Ti2Ag (I4/mmm), Cu incorporated on the Ti sublattice (CuTi), 1 in 18 by DFT (PBEsol) → mean density of states in a window of roughly ±0.4 eV centred on E_F 0.822 states/eV per atom
K3TiNb2O9 (P-3m1), neutral missing K atom (VK) (site 2 of 2), 30-atom cell by DFT (r2SCAN) → mean density of states in a window of roughly ±0.4 eV centred on E_F 0.454 states/eV per atom
Sr2RhAuC (P4/mmm) by DFT (r2SCAN) → mean density of states in a window of roughly ±0.4 eV centred on E_F 0.343 states/eV per atom, shear modulus (VRH average) 33.47 GPa, Young's modulus (Voigt–Reuss–Hill average) 86.36 GPa, c11 114.0 GPa, c12 25.40 GPa, c13 21.38 GPa
HfPd4Al3 (R-3m) by r²SCAN+rVV10 → mean density of states in a window of roughly ±0.4 eV centred on E_F 0.423 states/eV per atom
full-Heusler MnCo2Si by DFT-LDA → mean density of states in a window of roughly ±0.4 eV centred on E_F 0.497 states/eV per atom, DOS spin polarization near E_F 28.09 %, largest atomic spin magnetic moment 2.833 μB [experiment: ordered moment 3.57 μB (Heusler, for Mn)]
FeCoGaSi (F-43m) by WC → mean density of states in a window of roughly ±0.4 eV centred on E_F 0.589 states/eV per atom
Ca2Rh3Ni (R-3m) by vdW-DF → mean density of states in a window of roughly ±0.4 eV centred on E_F 0.954 states/eV per atom
Mn4Co8PbSb3 (Pm-3m) by DFT (PBEsol) → mean density of states in a window of roughly ±0.4 eV centred on E_F 0.586 states/eV per atom, DOS spin polarization near E_F -17.02 %, largest atomic spin magnetic moment 3.398 μB, energy of mixing ΔE_mix (reference states: MnCo2Pb and MnCo2Sb, both in space group Fm-3m) -12.42 meV per atom
Y6C3Se2 (C2/m) by DFT-LDA → mean density of states in a window of roughly ±0.4 eV centred on E_F 0.403 states/eV per atom
9R-BaRuO3 (R-3m), Ca incorporated on the Ba sublattice (CaBa) (site 2 of 2), 1 in 6 by r²SCAN+SOC → mean density of states in a window of roughly ±0.4 eV centred on E_F 0.573 states/eV per atom
YCu6Ge2 (P4/mmm), neutral H at an interstitial site (H_i), 36-atom cell by DFT-LDA → mean density of states in a window of roughly ±0.4 eV centred on E_F 0.297 states/eV per atom
Ni2TeSe3, neutral Te vacancy in a sheet, 36-atom cell by r²SCAN+rVV10 → mean density of states in a window of roughly ±0.4 eV centred on E_F 0.367 states/eV per atom
MoVS3Te (P-6m2), Re substituting for Mo (next to 6 S), 1 in 6 by DFT (r2SCAN) → mean density of states in a window of roughly ±0.4 eV centred on E_F 0.416 states/eV per atom, DOS spin polarization near E_F -25.73 %, total spin magnetic moment of the cell 5.19 μB, largest atomic spin magnetic moment 0.877 μB
Nb3Te (Pm-3n), Sc incorporated on the Nb sublattice (ScNb), 1 in 24 by r²SCAN+SOC → mean density of states in a window of roughly ±0.4 eV centred on E_F 0.483 states/eV per atom
Ru2PtGa3 (P4/mmm), neutral Ga-on-Ru antisite, 24-atom cell by DFT (PBEsol) → mean density of states in a window of roughly ±0.4 eV centred on E_F 0.333 states/eV per atom
Pd5Al3 (Pbam) by DFT (r2SCAN) → mean density of states in a window of roughly ±0.4 eV centred on E_F 0.320 states/eV per atom
CrRh2Sb (I4/mmm), Mn substituting for Cr, 1 in 8 by DFT (r2SCAN) → mean density of states in a window of roughly ±0.4 eV centred on E_F 0.489 states/eV per atom, DOS spin polarization near E_F -7.16 %, total spin magnetic moment of the cell 0.750 μB, largest atomic spin magnetic moment 4.132 μB
Rh3Al (P4/mbm), Ag substituting for Rh (12-fold site), 1 in 24 by v2-sregTM → mean density of states in a window of roughly ±0.4 eV centred on E_F 0.820 states/eV per atom
Mg2Au9Ag (P4/mmm) by OFR2 → mean density of states in a window of roughly ±0.4 eV centred on E_F 0.299 states/eV per atom
CaHfAg2Sb4 (P4mm), neutral Sb interstitial, 32-atom cell by DFT (PBEsol) → mean density of states in a window of roughly ±0.4 eV centred on E_F 0.372 states/eV per atom
Sc6MnBi2 (P-62m), Si incorporated on the Bi sublattice (SiBi), 16.7% Si by DFT (r2SCAN) → mean density of states in a window of roughly ±0.4 eV centred on E_F 0.688 states/eV per atom
BaMgAu2Ga (I-4m2), Cd incorporated on the Au sublattice (CdAu), 1 in 10 by rMS-RPBEl → mean density of states in a window of roughly ±0.4 eV centred on E_F 0.539 states/eV per atom
TiRu5Al4 (P4/mmm), neutral Ru on the Al site (RuAl) (site 1 of 2), 40-atom cell by hybrid DFT (HSE06) → mean density of states in a window of roughly ±0.4 eV centred on E_F 0.463 states/eV per atom
ZrNi6Si4 (P-6m2), Ge incorporated on the Si sublattice (GeSi) (6-fold site), 12.5% Ge by MGGAC (remark: doubtful: the average over energy may be far from the value at the Fermi level itself, and can even change the other way) → mean density of states in a window of roughly ±0.4 eV centred on E_F 0.485 states/eV per atom
Ga3AlN3As (Cm) by hybrid DFT (HSE06) → mean density of states in a window of roughly ±0.4 eV centred on E_F 0.020 states/eV per atom
Ti5MoCo4 (P4/mmm), neutral missing Ti atom (VTi) (site 2 of 3), 40-atom cell by r²SCAN+rVV10 → mean density of states in a window of roughly ±0.4 eV centred on E_F 0.945 states/eV per atom
LaYIn6 (P4/mmm), Tl incorporated on the In sublattice (TlIn) (next to 8 In, 2 La and 2 Y), 1 in 24 by DFT (r2SCAN) → mean density of states in a window of roughly ±0.4 eV centred on E_F 0.435 states/eV per atom
Ra2CuPoO6 (Fm-3m), neutral Po on the Cu site (PoCu), 40-atom cell by PBEsol+U → mean density of states in a window of roughly ±0.4 eV centred on E_F 0.170 states/eV per atom
V3Fe3Al2 (R3m) by r²SCAN+rVV10 → mean density of states in a window of roughly ±0.4 eV centred on E_F 0.287 states/eV per atom, DOS spin polarization near E_F -32.07 %, largest atomic spin magnetic moment 1.851 μB
corundum-type V2O3, P incorporated on the O sublattice (P_O), 1 in 24 by DFT (r2SCAN) → mean density of states in a window of roughly ±0.4 eV centred on E_F 0.442 states/eV per atom, DOS spin polarization near E_F 98.26 %, total spin magnetic moment of the cell 31 μB, largest atomic spin magnetic moment 1.694 μB
HfZr4Ti2N7 (R3m), C incorporated on the N sublattice (CN) (site 2 of 7), 4.76% C by DFT (PBEsol) → mean density of states in a window of roughly ±0.4 eV centred on E_F 0.348 states/eV per atom
ordered Hf0.5Zr0.5Si (Amm2) by optB88-vdW → mean density of states in a window of roughly ±0.4 eV centred on E_F 0.321 states/eV per atom